Within a mean-field microkinetic model on r2SCAN+rVV10//rev-vdW-DF2 (worse than guessing on published processes), Mo thermal ALD process Mo(C₆H₆)(CO)₃/O₂/NH₃ on Mo(110) (doses: 10 Pa for 2 s then 100 Pa for 10 s then 100 Pa for 10 s, with 5 s purges) (remark: this model missed its lab check; the model has no sink for the precursor's carbon, so any that stays limits growth; saturation is unsure, as dense layers rebuild the surface; no growth of Mo, with solid MoO2 favoured; that may be false, as this functional puts deposition too far uphill; the precursor alone deposits more if its residues can form a compound; the lack of growth may be false, as a ligand can't leave in the model; a gap in growth may be false, as a full layer can jam in the model) is found to have a net Mo growth per cycle (300 °C) of 0.00 atoms/nm².